{"compound": "Zn4SeS2Te", "space_group": "I-4", "method": "HSE06", "ΔE_mix vs. I-42m Zn4Se3Te and I-42m Zn4S3Te [meV/atom]": -1.128}